reduced-density amorphous InGaZnO$_{4}$ (ρ = 5.24 g cm⁻³), O atom (bonded to 1 In and 2 Zn; to 1 In, 1 Ga and 2 Zn without the defect; 2.14 Å from the defect) at an O vacancy (charge 0; the missing O was bonded to 1 In, 1 Ga and 1 Zn; nearest metals Zn at 1.6 Å, Ga at 1.8 Å, In at 2.5 Å, Zn at 2.6 Å and In at 3.1 Å) by LAK on r²SCAN geometries (remark: such values missed their lab check; a learned potential made the glass) → ¹⁷O C_Q 4.27 MHz